Computed values

- SnGe2SeTe2 in P3m1: DFT (LDA) lattice constant a 4.149 Å, lattice constant c 10.35 Å
- Pb2K in Fd-3m, neutral potassium monovacancy, supercell of 24 atoms: DFT-PBE density of states within about 0.4 eV of the Fermi level 0.458 states/eV per atom
- AlInGaScO6 in Cm: DFT-PBEsol mean distance from Sc to its 4 nearest neighbours 2.086 Å, mean distance from Ga to its 4 nearest neighbours 1.847 Å
- Al3InAs3Sb in Cm: DFT-r2SCAN (remark: doubtful: two programs disagree under PBEsol) volume 25.8 Å³ per atom